{"compound": "TaAlSi", "space_group": "P3212", "method": "HSE06 hybrid DFT", "calculated band-gap energy [eV]": 0.00}
{"compound": "Zr5Te4", "space_group": "I4/m", "system": "Pd substituting for Zr (12-fold site), 1 in 15", "method": "r2SCAN meta-GGA", "N(E) within ~0.4 eV of EF [states/eV per atom]": 0.590}
{"compound": "Al4In2P3Sb3", "space_group": "P3m1, no. 156", "system": "silicon-for-aluminum substitution (site 2 of 4), Si doping level: 6.25%", "method": "HSE06 hybrid DFT", "calculated ε(lowest unoccupied) − ε(highest occupied) [eV]": 0.000}
{"compound": "Ag2S4SiZn", "space_group": "Pmn21, no. 31", "method": "DFT (PBEsol)", "remark": "without LO-TO splitting", "highest phonon wavenumber at q = 0 (without LO–TO splitting) [cm^-1]": 519}
{"compound": "PtRhScY", "space_group": "P4mm, no. 99", "system": "neutral vacant platinum site, 32-atom supercell", "method": "r2SCAN meta-GGA", "mean outward NN displacement Δr around the defect [Å]": -0.013, "maximum host-atom displacement [Å]": 0.030}
{"compound": "O4TaY", "space_group": "I41/amd, no. 141", "method": "DFT (PBEsol)", "harmonic average of the effective mass of holes over crystal directions [m₀]": 5.214}
{"compound": "CaMo2O4", "space_group": "Imma", "system": "Cr substituting for Mo, 1 in 8", "method": "LDA+U", "remark": "doubtful", "total spin moment ms of the cell [μB]": 0.132, "maximum local spin moment [μB]": 2.770}
{"compound": "Hg4SeS3", "space_group": "Pm", "method": "HSE06+D3(BJ)", "harmonic average of the effective mass of holes over crystal directions [m₀]": 0.722}
{"compound": "In3Zn2", "space_group": "P4/mbm, no. 127", "method": "vdW-DF3-opt2", "remark": "doubtful: it includes the strain energy of another functional's geometry", "ΔEf [eV/atom]": 0.07}
{"compound": "AlPt5Si", "space_group": "P4/mmm, no. 123", "system": "cadmium-for-aluminum substitution, sublattice concentration 1/4", "method": "SOGGA11", "remark": "doubtful", "ΔE_sub [eV]": 2.50}
{"compound": "N4OSTi4", "space_group": "Cm, no. 8", "method": "LMBJ", "electron effective mass m* [m₀]": 1.16}
{"compound": "AlB6Cr4", "space_group": "Cmmm, no. 65", "system": "germanium-for-aluminum substitution, sublattice concentration 1/4", "method": "MS0", "remark": "doubtful: it includes the strain energy of another functional's geometry", "ΔE_sub [eV]": 1.41}
{"compound": "TiPtSe4", "space_group": "C2/m", "method": "optB88-vdW", "ΔEf [eV/atom]": -0.75}
{"compound": "C5MoTa2Zr2", "space_group": "C2/m, no. 12", "system": "neutral vacant carbon site (next to 6 Ta), pure-element reservoirs, 30-atom supercell", "method": "MACE-MPA-0 (machine-learned potential)", "formation energy E_f [eV]": 0.52}
{"compound": "LaPd2Ga", "space_group": "R-3m", "system": "(11-20) surface, 6.6 Å film", "method": "HSE06 hybrid DFT", "vacuum work function [eV]": 3.46}
{"compound": "Cd2HgMg3S6", "space_group": "P3m1, no. 156", "system": "lithium-for-mercury substitution, sublattice concentration 1/4", "method": "DFT (PBEsol)", "ΔE_sub [eV]": -0.88}